Computed values

Calculations on a pair made of a missing C atom and O replacing C in 4H-silicon carbide (lowest-energy structure on the migration pathway) with hybrid DFT (HSE06) (remark: a rival form or path lies close; not checked against measurements) yield a lowest eigenvalue of the elastic dipole tensor in charge state 0 (positive for lattice expansion) of -23.5 eV, an intermediate principal elastic dipole component, charge 0 (sign convention: positive = expansive) of 3.4 eV and a P<sub>1</sub> in the 0 charge state (elastic dipole principal values ordered P<sub>1</sub> ≥ P<sub>2</sub> ≥ P<sub>3</sub>, positive for dilatation of the crystal) of 12.4 eV. Calculations on a pair made of a missing N atom and O replacing N in wurtzite aluminum nitride [P6<sub>3</sub>mc] (most stable configuration of each charge state) with DD-r2SCAN (remark: not checked against measurements) yield a lowest diagonal component of the elastic dipole tensor in its principal axes, for charge state +1 and a Fermi level at the valence band edge (positive if it swells the crystal) of -8.1 eV, an intermediate principal value of the elastic dipole tensor (positive = expansive) for charge state +1, Fermi level at the VBM of -4.9 eV and a P<sub>1</sub> in the +1 charge state for E<sub>F</sub> = E<sub>v</sub> (elastic dipole principal values ordered P<sub>1</sub> ≥ P<sub>2</sub> ≥ P<sub>3</sub>, positive for dilatation of the crystal) of 7.2 eV. Calculations on Al in an interstitial position in hafnium oxide [Pca2<sub>1</sub>] (lowest-energy structure on the migration pathway) with DFT (r2SCAN) (remark: not checked against measurements) yield a lowest diagonal component of the elastic dipole tensor in its principal axes, for charge state +1 and a Fermi level at the valence band edge (positive if it swells the crystal) of 9.8 eV, an intermediate principal value of the elastic dipole tensor (positive = expansive) for charge state +1, Fermi level at the VBM of 12.8 eV and a P<sub>1</sub> in the +1 charge state for E<sub>F</sub> = E<sub>v</sub> (elastic dipole principal values ordered P<sub>1</sub> ≥ P<sub>2</sub> ≥ P<sub>3</sub>, positive for dilatation of the crystal) of 23.1 eV. Calculations on a pair made of interstitial O and Cl replacing O in corundum (alumina) (most stable configuration of each charge state) with hybrid DFT (HSE06) (remark: not checked against measurements) yield a lowest diagonal component of the elastic dipole tensor in its principal axes, for charge state +1 and a Fermi level at the valence band edge (positive if it swells the crystal) of 22.4 eV, an intermediate principal value of the elastic dipole tensor (positive = expansive) for charge state +1, Fermi level at the VBM of 37.6 eV and a P<sub>1</sub> in the +1 charge state for E<sub>F</sub> = E<sub>v</sub> (elastic dipole principal values ordered P<sub>1</sub> ≥ P<sub>2</sub> ≥ P<sub>3</sub>, positive for dilatation of the crystal) of 42.8 eV.